Simulation summary

compound  space group  method  magnetic moment [μB per atom]
As2S  Pmmn  r2SCAN+rVV10  0.0
Cu2BH3S4  P1, #1  HSEsol  0.0
TlBe2(BO3)F2  R32, #155  r²SCAN  0.0
manganese boride Mn3B10  C2/m, #12  r²SCAN  0.0
BaBeSi2O6  Cc, #9  r²SCAN  0.0
La3V2N7  I4/mmm  GGA-PBE  0.0
Li2CdPb  R3m  r²SCAN  0.0
LiLaCdAs2  P3m1  r²SCAN  0.0
radium magnesium uranium oxide Ra2MgUO6  R-3m, #166  r²SCAN  0.0
cesium bismuth chloride Cs2BiCl6  I4/mmm, #139  r2SCAN+rVV10  0.0
LiHfPtIn  F-43m  GGA-PBE  0.0
MnVO3-II  -  r2SCAN+U  0.0
strontium gallium sulfide SrGa2S4  Fddd, #70  r²SCAN  0.0
Hg6Si2O7  C2/m  GGA-PBE  0.0
zincblende CoO  F-43m, #216  r2SCAN+rVV10  0.0
iridium palladium phosphide Ir3PdP  P4/nmm, #129  r²SCAN  0.0
BN  Fmm2, #42  vdW-DF-cx  0.0
Ca-Zn compound CaZn  Cmcm, #63  r²SCAN  0.0
cobalt chromium fluoride CoCrF5  C2/c, #15  r2SCAN+U  0.0
thallium bismuth oxide Tl8Bi2O7  P2, #3  r²SCAN  0.0
AlSbI6  C2/m  r2SCAN+D4  0.0
LuBN2  I-42d, #122  r²SCAN  0.0
Zr2B2Bi  P-6m2, #187  r²SCAN  0.0
chromium manganese phosphide CrMn3P4  Pm, #6  r²SCAN  0.0